Task: estimate the r²SCAN result for a S$_{O}$-Zn$_{Ga}$ pair in β-gallium sesquioxide in C2/m (charge -1, on the O site with 3 Ga at 1.84 to 1.94 Å and the Ga site with 4 O at 1.84 to 1.87 Å, atom: Zn with 3 O at 1.89 to 1.93 Å and 1 S at 2.21 Å, part of the defect).
Answer: QTAIM atomic charge of Zn in the ground state 1.22 e

Q: What does r2SCAN on r2SCAN+rVV10 geometries give for a surface Zn atom (bonded to 3 O, and to C of the adsorbate; 1.2 Å below the adsorbate-free surface's top heavy atom) beside intact adsorbed acetylacetone (enol) on hydroxylated (0001) surface of wurtzite ZnO with 5.6 bridging OH groups per nm² (adsorbed at an areal density of 0.92/nm²) (remark: the slab has an unscreened polarization field; at best metastable, as a reacted form is lower; a bond of the surface opens)?
A: The Q$_{Bader}$ of Zn (ground state) is 1.18 e and the net Bader charge of the core-ionized zinc atom, core-hole charge included is 1.72 e.

Q: What does r²SCAN give for In$_{Zn}$ in ZnSe (zinc monoselenide) (charge +1, atom: Zn with 4 Se at 2.44 to 2.49 Å, 4.1 Å from the defect)?
A: The QTAIM atomic charge of Zn in the ground state is 0.80 e and the Zn Bader charge variation ΔQ with respect to the perfect lattice is 0.00 e.